Calculated properties

Compound; System; Method; Remark; Result
SiBr4 + SiHCl3 → SiBr3SiCl3 + HBr (silylation, gas phase); -; PW6B95-D3(BJ)//ωB97X-D3(BJ); not checked against measurements; enthalpy of reaction at 298 K 72.8 kJ/mol
gas-phase reaction MoO2Br2 + Si(NH2)4 → MoO2(NH2)Br + SiBr(NH2)3; "second reactant: a molecular model of an amino group; surface modeled: silicon nitride"; CCSD(T)//ωB97X-D3(BJ); "not checked against measurements; the pair has a much lower bound form, so the molecule may stay on the site instead"; enthalpy of reaction at 298 K 14.5 kJ/mol
gas-phase ligand exchange MoHCp(CO)3 + AlCl3 → MoHCl(CO)3 + AlCpCl2; -; PW6B95-D3(BJ)//ωB97X-D3(BJ); not checked against measurements; enthalpy of reaction at 298 K 178.2 kJ/mol
gas-phase protolysis Ru(CH3)Cp(CO)2 + HCOOH → Ru(HCOO)(CH3)(CO)2 + CpH; -; r2SCAN-D4//ωB97X-D3(BJ); the same calculation in ωB97M-V missed its lab check on transition metals' reaction enthalpies; enthalpy of reaction at 298 K 79.9 kJ/mol
gas-phase formation of RhH3 and HCl from RhH2Cl and H2 by protonolysis; -; r2SCAN-D4//ωB97X-D3(BJ); the same calculation in ωB97M-V missed its lab check on transition metals' reaction enthalpies; enthalpy of reaction at 298 K 30.3 kJ/mol
the gas-phase abstraction Cu(Me-amd) + CH3 → Cu(CH3NC(CH3)NCH2) + CH4; Me-amd: N,N'-dimethylacetamidinate; ωB97M-V//ωB97X-D3(BJ); this method missed its lab check on transition metals' reaction enthalpies; "enthalpy of reaction at 298 K -103.7 kJ/mol; ΔGr at 1 bar and 100 °C -96.9 kJ/mol; ΔGr at 1 bar and 200 °C -95.2 kJ/mol; ΔGr at 1 bar and 300 °C -93.4 kJ/mol; ΔGr at 1 bar and 400 °C -91.7 kJ/mol"
protonolysis channel of the gas-phase WF6 + CH3C(O)OH reaction leading to W(CH3C(O)O)F5 + HF; -; PBE0-D3(BJ)//ωB97X-D3(BJ); the same calculation in ωB97M-V missed its lab check on transition metals' reaction enthalpies; enthalpy of reaction at 298 K 37.3 kJ/mol
SiH3N(CH3)2 + CF3 → SiH3N(CH2)(CH3) + CHF3 (abstraction, gas phase); -; PW6B95-D3(BJ)//ωB97X-D3(BJ); -; enthalpy of reaction at 298 K -59.2 kJ/mol
the gas-phase silylation NbH3Cp2 + SiH4 → NbH2(SiH3)Cp2 + H2; -; PW6B95-D3(BJ)//ωB97X-D3(BJ); not checked against measurements; enthalpy of reaction at 298 K -41.6 kJ/mol
the gas-phase insertion Ti(CH3)Cl3 + SiCl2 → Ti(SiCl2CH3)Cl3; -; ωB97M-V//ωB97X-D3(BJ); this method missed its lab check on transition metals' reaction enthalpies; "enthalpy of reaction at 298 K -147.7 kJ/mol; ΔGr at 1 bar and 100 °C -83.2 kJ/mol; ΔGr at 1 bar and 200 °C -64.2 kJ/mol; ΔGr at 1 bar and 300 °C -45.1 kJ/mol; ΔGr at 1 bar and 400 °C -25.8 kJ/mol"
gas-phase formation of TaCl3F2 and HF from TaCl2F3 and HCl by protonolysis; -; r2SCAN-D4//ωB97X-D3(BJ); the same calculation in ωB97M-V missed its lab check on transition metals' reaction enthalpies; enthalpy of reaction at 298 K 32.6 kJ/mol
gas-phase formation of Hf(CH3O)3(HCOO) and CH3OH from Hf(CH3O)4 and HCOOH by protonolysis; -; PBE0-D3(BJ)//ωB97X-D3(BJ); the same calculation in ωB97M-V missed its lab check on transition metals' reaction enthalpies; enthalpy of reaction at 298 K -30.6 kJ/mol
gas-phase ligand transfer PtH(CH3)(1,5-cod) + AlH3 → PtH2(1,5-cod) + AlH2(CH3); cod: 1,5-cyclooctadiene; r2SCAN-D4//ωB97X-D3(BJ); not checked against measurements; enthalpy of reaction at 298 K -46.1 kJ/mol
protolysis AlH(CH3)2 + (CH3)2NNH2 → AlH(CH3N(CH3)NH)(CH3) + CH4 (gas phase); -; PBE0-D3(BJ)//ωB97X-D3(BJ); -; enthalpy of reaction at 298 K -107.4 kJ/mol
gas-phase ligand exchange Ta((CH3)3CN)(N(CH3)2)3 + SiH2Cl2 → Ta((CH3)3CN)(N(CH3)2)2Cl + SiH2ClN(CH3)2; -; PW6B95-D3(BJ)//ωB97X-D3(BJ); not checked against measurements; enthalpy of reaction at 298 K -71.5 kJ/mol
gas-phase formation of Sn(CH3O)3(CH3) and CH4 from Sn(CH3O)2(CH3)2 and CH3OH by protonolysis; -; CCSD(T)//ωB97X-D3(BJ); -; enthalpy of reaction at 298 K -45.3 kJ/mol
the gas-phase ligand exchange SiCl3CH3 + Al(CH3)3 → SiCl2(CH3)2 + Al(CH3)2Cl; -; PBE0-D3(BJ)//ωB97X-D3(BJ); not checked against measurements; enthalpy of reaction at 298 K -89.2 kJ/mol
gas-phase formation of PtF2(CO)2 and CH4 from Pt(CH3)F(CO)2 and HF by protonolysis; -; r2SCAN-D4//ωB97X-D3(BJ); the same calculation in ωB97M-V missed its lab check on transition metals' reaction enthalpies; enthalpy of reaction at 298 K -19.0 kJ/mol
gas-phase abstraction Ti(CH3CH(CH3)O)4 + H → Ti(CH3CH(CH3)O)3(CH3C(CH3)O) + H2; -; PBE0-D3(BJ)//ωB97X-D3(BJ); the same calculation in ωB97M-V missed its lab check on transition metals' reaction enthalpies; enthalpy of reaction at 298 K -57.0 kJ/mol
protonolysis channel of the gas-phase MoI4 + HN(CH3)2 reaction leading to Mo(N(CH3)2)I3 + HI; -; PBE0-D3(BJ)//ωB97X-D3(BJ); the same calculation in ωB97M-V missed its lab check on transition metals' reaction enthalpies; enthalpy of reaction at 298 K 21.1 kJ/mol
gas-phase formation of MoOClF3 and TiCl3F from MoOF4 and TiCl4 via ligand exchange; -; PBE0-D3(BJ)//ωB97X-D3(BJ); not checked against measurements; enthalpy of reaction at 298 K -6.2 kJ/mol
gas-phase formation of SiH3OCH3 and BH2OCH3 from SiH2(OCH3)2 and BH3 via ligand exchange; -; r2SCAN-D4//ωB97X-D3(BJ); not checked against measurements; enthalpy of reaction at 298 K -44.8 kJ/mol
gas-phase formation of SiCl3OCH2CH3 and HCl from SiCl4 and CH3CH2OH by protonolysis; -; CCSD(T)//ωB97X-D3(BJ); -; enthalpy of reaction at 298 K -35.8 kJ/mol
gas-phase oxidative addition Rh(EtCp) + CH3CH2I → Rh(C2H5)(EtCp)I; -; ωB97M-V//ωB97X-D3(BJ); this method missed its lab check on transition metals' reaction enthalpies; "enthalpy of reaction at 298 K -256.4 kJ/mol; ΔGr at 1 bar and 100 °C -177.1 kJ/mol; ΔGr at 1 bar and 200 °C -155.5 kJ/mol; ΔGr at 1 bar and 300 °C -134.1 kJ/mol; ΔGr at 1 bar and 400 °C -112.8 kJ/mol"
gas-phase ligand exchange Ti(CH3)2Cp2 + SiH3N(CH3)2 → Ti(N(CH3)2)(CH3)Cp2 + SiH3CH3; -; PBE0-D3(BJ)//ωB97X-D3(BJ); not checked against measurements; enthalpy of reaction at 298 K -30.1 kJ/mol
the gas-phase protolysis ZrHCl3 + H2 → ZrH2Cl2 + HCl; -; r2SCAN-D4//ωB97X-D3(BJ); the same calculation in ωB97M-V missed its lab check on transition metals' reaction enthalpies; enthalpy of reaction at 298 K 210.7 kJ/mol
gas-phase protolysis Ru(CH3)Cp(CO)2 + HI → Ru(CH3)I(CO)2 + CpH; -; PW6B95-D3(BJ)//ωB97X-D3(BJ); the same calculation in ωB97M-V missed its lab check on transition metals' reaction enthalpies; enthalpy of reaction at 298 K 95.3 kJ/mol
the gas-phase protolysis HfI4 + (CH3)2NNH2 → Hf(CH3N(CH3)NH)I3 + HI; -; ωB97M-V//ωB97X-D3(BJ); this method missed its lab check on transition metals' reaction enthalpies; "enthalpy of reaction at 298 K -15.7 kJ/mol; ΔGr at 1 bar and 100 °C -9.7 kJ/mol; ΔGr at 1 bar and 200 °C -8.2 kJ/mol; ΔGr at 1 bar and 300 °C -7.0 kJ/mol; ΔGr at 1 bar and 400 °C -6.0 kJ/mol"
the gas-phase protolysis WF3I3 + HI → WF2I4 + HF; -; PBE0-D3(BJ)//ωB97X-D3(BJ); the same calculation in ωB97M-V missed its lab check on transition metals' reaction enthalpies; enthalpy of reaction at 298 K 19.7 kJ/mol
gas-phase formation of SnH2 and AlH2Cl from SnHCl and AlH3 via ligand exchange; -; CCSD(T)//ωB97X-D3(BJ); not checked against measurements; enthalpy of reaction at 298 K -29.5 kJ/mol
gas-phase reaction Ru(dmbd)(CO)2 + Si(NH2)4 → RuH(NHSi(NH2)3)(dmbd)(CO)2; "second reactant: a molecular model of an amino group; surface modeled: silicon nitride; dmbd: 2,3-dimethylbutadiene"; PW6B95-D3(BJ)//ωB97X-D3(BJ); "not checked against measurements; the new group bends back onto the metal, which a surface may not allow"; enthalpy of reaction at 298 K -28.2 kJ/mol
WO2Cl2 + SiCl3 → WO2Cl + SiCl4 (abstraction, gas phase); -; ωB97M-V//ωB97X-D3(BJ); "this method missed its lab check on transition metals' reaction enthalpies; strong spin-orbit coupling is left out"; "enthalpy of reaction at 298 K -27.1 kJ/mol; ΔGr at 1 bar and 100 °C -25.5 kJ/mol; ΔGr at 1 bar and 200 °C -24.9 kJ/mol; ΔGr at 1 bar and 300 °C -24.2 kJ/mol; ΔGr at 1 bar and 400 °C -23.5 kJ/mol"